According to r²SCAN, Zr2Ti3Si4 (P41212) has a net magnetization of 0.00 μB/atom.
According to r²SCANh, Li₂CdSi₂Te₂Se₄ (Fdd2) has a calculated energy gap of 2.98 eV.
At the r²SCAN level, FeNi₃ (C2/m) shows a density of 8.87 g/cc, a ΔE vs. competing phases of 22 meV atom⁻¹, an E_coh per atom of 4.76 eV/atom and a total DOS at the Fermi energy of 0.58 per eV per atom.
According to a calculation of effective masses (r²SCAN on HSE06's structure, without spin-orbit coupling), La2(CN2)3 (R-3c) has an electron DOS mass of 1.41 m_e, a hole density-of-states effective mass of 13.86 m_e, a mean hole effective mass m_h* of 3.33 m_e, a minimum energy separation to the next conduction band for states near the CBM of 0.05 eV, an effective electron mass m_n* in the direction of lowest mass of 1.19 m_e and an electron effective mass in the heaviest direction of 1.58 m_e.
According to r²SCAN+rVV10, Bi₂Cr₄O₁₅ (C2) has a heat of formation of -1.67 eV/atom.
At the r²SCAN level, La₁₂OCl₃₄ (Pm) shows an atomic volume of 27.2 A^3/atom.
At the r²SCAN level, a (001)-oriented VGeSi surface (P4/nmm) (slab: large) shows a hydrogen adsorption energy calculated with the r²SCAN functional of -0.26 eV, a chlorine adsorption energy calculated with the r²SCAN functional of -1.06 eV and a r²SCAN adsorption energy difference ΔE_H* − ΔE_Cl* of 0.80 eV.
At the HSE06, as a correction to r²SCAN+rVV10 level, a (0001)-oriented MgAl₂S₄ surface (R-3m) shows a HSE06 ionization potential of the most stable surface of 5.95 eV and a HSE06 electron affinity of 2.94 eV.